formula & system & method & remark & result \\
\hline
gaseous AlF3(thf) & name: trifluoro(tetrahydrofuran)aluminium & G0W0@ωB97X-D3(BJ)//ωB97X-D3(BJ) & not checked against measurements & IE of occupied level 2, numbered from the top with degenerate levels merged 13.5 eV; IE of occupied level 3, numbered from the top with degenerate levels merged 13.7 eV; IE of occupied level 4, numbered from the top with degenerate levels merged 14.1 eV; IE of occupied level 5, numbered from the top with degenerate levels merged 14.1 eV; IE of occupied level 6, numbered from the top with degenerate levels merged 14.2 eV; IE of occupied level 7, numbered from the top with degenerate levels merged 14.5 eV \\
gaseous Ga(O)H & name: hydridooxogallium & G0W0@ωB97X-D3(BJ)//ωB97X-D3(BJ) & not checked against measurements & IE of occupied level 2, numbered from the top with degenerate levels merged 11.6 eV; IE of occupied level 3, numbered from the top with degenerate levels merged 15.6 eV; IE of occupied level 4, numbered from the top with degenerate levels merged 25.5 eV; IE of occupied level 5, numbered from the top with degenerate levels merged 27.7 eV; IE of occupied level 6, numbered from the top with degenerate levels merged 28.7 eV \\
gaseous SnBr2 & name: tin dibromide & G0W0@ωB97X-D3(BJ)//ωB97X-D3(BJ) & not checked against measurements & IE of occupied level 2, numbered from the top with degenerate levels merged 10.3 eV; IE of occupied level 3, numbered from the top with degenerate levels merged 10.6 eV; IE of occupied level 4, numbered from the top with degenerate levels merged 11.3 eV; IE of occupied level 5, numbered from the top with degenerate levels merged 12.1 eV; IE of occupied level 6, numbered from the top with degenerate levels merged 15.6 eV; IE of occupied level 7, numbered from the top with degenerate levels merged 23.7 eV \\
gaseous GaMe2(vinyl) & name: dimethyl(vinyl)gallium & G0W0@ωB97X-D3(BJ)//ωB97X-D3(BJ) & not checked against measurements & IE of occupied level 2, numbered from the top with degenerate levels merged 10.2 eV; IE of occupied level 3, numbered from the top with degenerate levels merged 13.1 eV; IE of occupied level 4, numbered from the top with degenerate levels merged 13.7 eV; IE of occupied level 5, numbered from the top with degenerate levels merged 14.0 eV; IE of occupied level 6, numbered from the top with degenerate levels merged 14.2 eV; IE of occupied level 7, numbered from the top with degenerate levels merged 15.6 eV \\
gaseous PbOCl2 & name: dichlorooxolead & G0W0@ωB97X-D3(BJ)//ωB97X-D3(BJ) & not checked against measurements & IE of occupied level 2, numbered from the top with degenerate levels merged 12.2 eV; IE of occupied level 3, numbered from the top with degenerate levels merged 12.3 eV; IE of occupied level 4, numbered from the top with degenerate levels merged 12.6 eV; IE of occupied level 5, numbered from the top with degenerate levels merged 13.1 eV; IE of occupied level 6, numbered from the top with degenerate levels merged 13.2 eV; IE of occupied level 7, numbered from the top with degenerate levels merged 13.7 eV \\
gaseous GaMe2(nBu) & name: butyldimethylgallium & G0W0@ωB97X-D3(BJ)//ωB97X-D3(BJ) & not checked against measurements & IE of occupied level 2, numbered from the top with degenerate levels merged 9.6 eV; IE of occupied level 3, numbered from the top with degenerate levels merged 11.7 eV; IE of occupied level 4, numbered from the top with degenerate levels merged 12.2 eV; IE of occupied level 5, numbered from the top with degenerate levels merged 13.0 eV; IE of occupied level 6, numbered from the top with degenerate levels merged 13.4 eV; IE of occupied level 7, numbered from the top with degenerate levels merged 13.7 eV \\